Simulation summary

Formula & Space group & System & Functional & Remark & Substitution energy [eV] \\
\hline
Ga3Al2P5 & Cm & Ge substituting for P (site 4 of 5), 1 in 15 & r2SCAN & doubtful: it includes the strain energy of another functional's geometry & 2.49 \\
ordered MoSe$_{0.25}$S$_{0.75}$Te & - & Ta$_{\mathrm{Mo}}$ (next to 2 S, 1 Se and 3 Te) in a sheet, 1/16 substitution & PBEsol & - & -0.28 \\
tetragonal Na$_{2}$Zn$_{2}$O$_{3}$ & P4$_{3}$2$_{1}$2 & N$_{\mathrm{O}}$ (4-fold site), 1/12 substitution & SevenNet-l3i5 (machine-learned potential) & - & 4.39 \\
monoclinic ordered MgGa$_{0.5}$Al$_{1.5}$O$_{4}$ & C2/m & Na$_{\mathrm{Mg}}$, 1/4 substitution & SevenNet-0 (machine-learned potential) & - & 4.32 \\
trigonal ordered AlP$_{0.5}$As$_{0.5}$ & P3m1 & Hg$_{\mathrm{Al}}$ (next to 3 As and 1 P), 1/18 substitution & PBE+D3 & doubtful: it includes the strain energy of another functional's geometry & 2.08 \\
WHfSe2Te2 & P-6m2 & As substituting for Te, 1 in 8 & rev-vdW-DF2 & doubtful: it includes the strain energy of another functional's geometry & 0.59 \\
C15 HfZn$_{2}$ & - & Zr$_{\mathrm{Hf}}$, 1/8 substitution & PET-OMat-S (machine-learned potential) & - & -0.24 \\
rhombohedral Ca$_{2}$SiCO$_{6}$ & R32 & Lu$_{\mathrm{Ca}}$, 1/8 substitution & r2SCAN & - & 1.17 \\
triclinic Ir$_{3}$Te$_{4}$Se$_{4}$ & P$\bar{1}$ & S$_{\mathrm{Se}}$ (3-fold site), 1/12 substitution & PBEsol & - & 0.12 \\
trigonal ordered Sn$_{0.25}$Ge$_{0.375}$Si$_{0.375}$ & P3m1 & Mn$_{\mathrm{Si}}$ (site 3 of 3), 1/12 substitution & MACE-MPA-0 (machine-learned potential) & - & 1.09 \\
monoclinic MoIrCuAl$_{6}$ & Cm & Au$_{\mathrm{Cu}}$, 1/4 substitution & PBEsol & doubtful: it includes the strain energy of another functional's geometry & -0.81 \\
Na2LiGaAs2 & Cmce & Sn substituting for As (site 1 of 2), 1 in 8 & BLYP+D3 & doubtful: it includes the strain energy of another functional's geometry & 1.88 \\
K2Se & I4/mmm & P substituting for Se, under +1.5% of biaxial strain in the (001) plane, 1 in 8 & PBEsol & - & 3.31 \\
monoclinic InGaAlAs$_{3}$ & Pm & Pb$_{\mathrm{Al}}$ (site 1 of 2), 1/4 substitution & TPSS & doubtful: it includes the strain energy of another functional's geometry & 1.79 \\
InTe & - & Sb$_{\mathrm{Te}}$ in a sheet, 1/18 substitution & r2SCAN & - & 1.52 \\
β-Sn3N4 & P63/m & Ga substituting for Sn, 1 in 12 & PET-OMat-S (machine-learned potential) & - & 0.01 \\
Ti2AlN & P63/mmc & C substituting for N, 1 in 8 & MACE-MPA-0 (machine-learned potential) & - & 1.80 \\
2H-SiC & - & B$_{\mathrm{C}}$, 1/18 substitution & PBE & doubtful: it includes the strain energy of another functional's geometry & 2.22 \\
trigonal ordered In$_{0.25}$Ga$_{0.75}$Se & P3m1 & Al$_{\mathrm{In}}$, 1/4 substitution & rVV10 & - & -0.75 \\
zinc blende InSb & - & Se$_{\mathrm{Sb}}$, 1/16 substitution & LAK & doubtful: it includes the strain energy of another functional's geometry & -0.42 \\
trigonal HfNbS$_{4}$ & P$\bar{3}$m1 & Ta$_{\mathrm{Nb}}$, 1/4 substitution & optB86b-vdW & doubtful: it includes the strain energy of another functional's geometry & -0.13 \\
trigonal ordered GaSe$_{0.5}$S$_{0.5}$ & P3m1 & Si$_{\mathrm{Ga}}$ (site 4 of 4), 1/16 substitution & PET-OMat-S+D3(BJ) (machine-learned potential) & - & 1.07 \\
hexagonal GaN & P6$_{3}$mc & Mn$_{\mathrm{Ga}}$, doped at 1 in 18, biaxially strained by +4.5% in the (0001) plane & MACE-MPA-0 (machine-learned potential) & - & 1.07 \\
trigonal ordered In$_{0.5}$Al$_{0.5}$As$_{0.5}$Sb$_{0.5}$ & P3m1 & Sn$_{\mathrm{In}}$, 1/9 substitution & PBEsol & doubtful & 0.64 \\